We ran r2SCAN molecular dynamics on one impact of a neutral 35 eV Ar atom on amorphous SiO2 bearing F, in a rearranged configuration (normal incidence at 0 K, aimed 0.1 Å off the highest Si, the path missing an F 0.8 Å above the top by 0.89 Å and an Si 0.4 Å below the top by 0.10 Å, z measured downward from the host's highest atom, negative above it) (remark: one trajectory, not a mean; a learned potential made the glass) and found that its distance from the projectile to its nearest atom (at 1 fs) is 3.25 Å, its distance from the projectile to its nearest atom (at 6 fs) is 2.63 Å, its distance from the projectile to its nearest atom (at 11 fs) is 2.04 Å, its distance from the projectile to its nearest atom (at 16.4 fs) is 1.61 Å, its distance from the projectile to its nearest atom (at 17.5 fs) is 1.59 Å and its distance from the projectile to its nearest atom (at 23.9 fs) is 1.86 Å.
When gaseous GeF(dmamp) (name: (1-dimethylamino-2-methyl-2-propoxo)fluorogermanium) is calculated with binary-encounter-Bethe (BEB) theory on G0W0 levels//ωB97X-D3(BJ) (remark: not checked against measurements), the electron energy at the peak of the ionization cross section is 78 eV.